First-principles data

Compound; Space group; expt.; Functional; Optical refractive index; Double refraction
ordered Sn0.5Si0.5F3; P1; -; PBEsol, of the electrons alone, at long wavelengths; 1.604; 0.055
NiSi3P4; P-43m; -; r²SCAN, of the electrons alone, at long wavelengths; 4.120; 0.000
CoAlV2O8; Cm; -; PBE, of the electrons alone, at long wavelengths; 2.991; 0.864
LiNbWO6; R3; -; r²SCAN, of the electrons alone, at long wavelengths; 2.280; 0.074
Na3Sb(AsF6)2F6; P-3; -; r²SCAN, of the electrons alone, at long wavelengths; 1.362; 0.003
B-tantalum(V) oxide; C2/c; Ta2O5 (phase not stated): refractive index = 2.28 (at 400 nm); r²SCAN, of the electrons alone, at long wavelengths; 2.270; 0.193
soluble anhydrite (calcium sulphate); P6222; "refractive index = 1.505 (soluble anhydrite); CaSO4 (anhydrite, Cmcm): size of the birefringence = 0.044 (single crystal, average value for the natural mineral)"; r²SCAN, of the electrons alone, at long wavelengths; 1.530; 0.067
VO2(ClO2); C2; -; r²SCAN, of the electrons alone, at long wavelengths; 2.106; 0.563
ilmenite-type MgGeO3; R-3; MgGeO3 (phase not stated): refractive index = 1.755 (at 589 nm, middle principal value); r²SCAN, of the electrons alone; 1.838; 0.081
Lu5(BO3)3(CO3)3; P3; -; r²SCAN, of the electrons alone, at long wavelengths; 1.712; 0.129
Hg2BeSnS4; I-42m; -; r²SCAN, of the electrons alone, at long wavelengths; 2.897; 0.331
strontium fluorosilicate; R-3m; -; r²SCAN, of the electrons alone, at long wavelengths; 1.456; 0.023